| Formula | Symmetry | Case | Theory | Gutzwiller rms local moment √⟨m_z²⟩ at the most magnetic site [Bohr magnetons] |
|---|---|---|---|---|
| Ti₅NiMg₂N₈ | C2/m, #12 | bands: pbesol | PBEsol+Gutzwiller | 1.27 |